DFT results

Formula	Case	Functional	Remark	Result
the aqueous equilibrium [Au(C2O4)(H2O)2]⁺ ⇌ [Au(C2O4)(OH)(H2O)] + H⁺	ligand, in any protonation state: oxalate	ωB97M-V/SMD//B3LYP-D4 with 12 explicit outer waters	this method missed its lab check; the method's mean absolute error on like measurements is 1.6 log units	pKa at 25 °C -2.5; standard Gibbs energy of reaction at 25 °C -14.4 kJ/mol
dissociation equilibrium [La(C2H7O7P2)(H2O)7]²⁺ ⇄ H⁺ + [La(C2H6O7P2)(H2O)6]⁺ + H2O in aqueous medium	ligand, in any protonation state: 1-hydroxyethane-1,1-diphosphonate	PBE0-D3(BJ)/SMD//B3LYP-D4 with no outer waters and a literature proton hydration energy	the same calculation in ωB97M-V/SMD missed its lab check; the method's mean absolute error on like measurements is 4.1 log units	pKa at 25 °C 0.2
H⁺ release from [Hg(C3H4N2)(H2O)5]²⁺ yielding [Hg(C3H4N2)(OH)(H2O)]⁺ + 3 H2O in water	ligand, in any protonation state: imidazole	PBE0-D3(BJ)/SMD//B3LYP-D4 with no outer waters and a literature proton hydration energy	the same calculation in ωB97M-V/SMD missed its lab check; the method's mean absolute error on like measurements is 4.1 log units	pKa at 25 °C -5.5
acid ionization [Co(C6H5O7)(H2O)3](aq) ⇌ H⁺(aq) + [Co(C6H4O7)(H2O)3]⁻(aq)	ligand, in any protonation state: citrate	ωB97M-V/C-PCM//B3LYP-D4 with no outer waters and a literature proton hydration energy	the same calculation in ωB97M-V/SMD missed its lab check	pKa at 25 °C 6.1
ionization of [Hf(C3H2O4)(H2O)6]²⁺ in water to H⁺ and the conjugate base [Hf(C3H2O4)(OH)(H2O)5]⁺	ligand, in any protonation state: malonate	r2SCAN-D4/SMD//B3LYP-D4 with 12 explicit outer waters	the same calculation in ωB97M-V/SMD missed its lab check; the method's mean absolute error on like measurements is 2.6 log units	pKa at 25 °C 1.4
deprotonation of [Sn(C3H2O4)(H2O)2] in water to give [Sn(C3H2O4)(OH)]⁻, H2O and H⁺	ligand, in any protonation state: malonate	PBE0-D3(BJ)/SMD//B3LYP-D4 with no outer waters and a literature proton hydration energy	the same calculation in ωB97M-V/SMD missed its lab check; the method's mean absolute error on like measurements is 4.1 log units	pKa at 25 °C 3.8
formation of neutral [Ru(C3H2O4)(H2O)4] and H⁺ from the [Ru(C3H3O4)(H2O)4]⁺ cation in water	ligand, in any protonation state: malonate	r2SCAN-D4/SMD//B3LYP-D4 with no outer waters and a literature proton hydration energy	the same calculation in ωB97M-V/SMD missed its lab check; the method's mean absolute error on like measurements is 4.0 log units	pKa at 25 °C 1.5
deprotonation of [Cd(C6H4O2)(H2O)3] in water to give [Cd(C6H4O2)(OH)(H2O)]⁻, H2O and H⁺	ligand, in any protonation state: catecholate	LC-ωPBE-D3(BJ)/SMD//B3LYP-D4 with no outer waters and a literature proton hydration energy	the same calculation in ωB97M-V/SMD missed its lab check; the method's mean absolute error on like measurements is 4.1 log units	pKa at 25 °C 12.3